formula & space group & theory & remark & result \\
\hline
La5YAu4Ag2 & I4mm & PBEsol & - & lowest ω_opt(Γ) (< 0 if imaginary) 12.39 1/cm \\
Ti2Ag & I4/mmm & HISS & without LO-TO splitting & top zone-centre optical mode 313 1/cm \\